wurtzite ZnO (space group P63mc), Sn on Zn's site next to a vacancy of Zn, charge +2, spin 1, about Cs symmetry, nucleus: Zn with 4 O at 1.94 to 2.00 Å, 2.0 Å from the atom with the most spin, mean of 2 alike; DFT-HSE06 (remark: the isotropic part lacks core polarization); principal ⁶⁷Zn hyperfine value (smallest in size) -8.43 MHz; principal ⁶⁷Zn hyperfine value (middle in size) -9.15 MHz; principal ⁶⁷Zn hyperfine value (largest in size) -11.6 MHz